DFT results

Ag₃Na₂KP₂ (#166); r²SCAN shifted to the HSE06 gap; calculated onset above band gap: 0.11 eV; onset of direct absorption at 10 per μm: 1.92 eV; direct absorption at 589 nm: 23 per μm; efficiency of an ideal solar cell 0.5 μm thick by direct absorption: 29.1 %
ThAg2P2 (P-3m1); r²SCAN shifted to the HSE06 gap; calculated onset above band gap: 0.40 eV; onset of direct absorption at 10 per μm: 1.93 eV; direct absorption at 589 nm: 24 per μm; efficiency of an ideal solar cell 0.5 μm thick by direct absorption: 19.4 %
TiFrSe₂ (#15); r²SCAN+rVV10 shifted to the HSE06 gap; calculated onset above band gap: 0.56 eV; onset of direct absorption at 10 per μm: 3.10 eV; direct absorption at 589 nm: 0.40 per μm; efficiency of an ideal solar cell 0.5 μm thick by direct absorption: 11.0 %
PbHgP₁₄ (#62); r²SCAN shifted to the HSE06 gap; calculated onset above band gap: 0.20 eV; onset of direct absorption at 10 per μm: 2.55 eV; direct absorption at 589 nm: 0.17 per μm; efficiency of an ideal solar cell 0.5 μm thick by direct absorption: 16.6 %
RuSbAs (#31); r²SCAN shifted to the HSE06 gap; calculated onset above band gap: 0.44 eV; onset of direct absorption at 10 per μm: 1.43 eV; direct absorption at 589 nm: 22 per μm; efficiency of an ideal solar cell 0.5 μm thick by direct absorption: 17.4 %
K2OsCOBr5 (Pnma); r²SCAN+rVV10 shifted to the HSE06 gap; calculated onset above band gap: 0.08 eV; onset of direct absorption at 10 per μm: 3.19 eV; direct absorption at 589 nm: 5.0 per μm; efficiency of an ideal solar cell 0.5 μm thick by direct absorption: 18.9 %
ScNa₃K₃Br₈ (#166); r²SCAN+rVV10 shifted to the HSE06 gap; calculated onset above band gap: 0.10 eV; onset of direct absorption at 10 per μm: 6.19 eV; direct absorption at 589 nm: 0.14 per μm; efficiency of an ideal solar cell 0.5 μm thick by direct absorption: 7.1 %
BaCa2P2 (P-3m1); r²SCAN+rVV10 shifted to the HSE06 gap; calculated onset above band gap: 0.09 eV; onset of direct absorption at 10 per μm: 2.72 eV; direct absorption at 589 nm: 0.00 per μm; efficiency of an ideal solar cell 0.5 μm thick by direct absorption: 16.4 %
CsC6HO4Cl2·2H2O (P21/c); r²SCAN+rVV10 shifted to the HSE06 gap; calculated onset above band gap: 0.01 eV; onset of direct absorption at 10 per μm: 2.21 eV; direct absorption at 589 nm: 2.5 per μm; efficiency of an ideal solar cell 0.5 μm thick by direct absorption: 19.6 %
AgTeAt (#12); r²SCAN+rVV10 shifted to the HSE06 gap; calculated onset above band gap: 0.00 eV; onset of direct absorption at 10 per μm: 1.10 eV; direct absorption at 589 nm: 40 per μm; efficiency of an ideal solar cell 0.5 μm thick by direct absorption: 24.8 %
Np₃TlRb₃S₈ (#166); r²SCAN+rVV10 shifted to the HSE06 gap; calculated onset above band gap: 0.07 eV; onset of direct absorption at 10 per μm: 1.42 eV; direct absorption at 589 nm: 19 per μm; efficiency of an ideal solar cell 0.5 μm thick by direct absorption: 25.1 %
YbFr₂I₄ (#139); r²SCAN shifted to the HSE06 gap + SOC; calculated onset above band gap: 0.00 eV; onset of direct absorption at 10 per μm: 6.63 eV; direct absorption at 589 nm: 0.00 per μm; efficiency of an ideal solar cell 0.5 μm thick by direct absorption: 11.6 %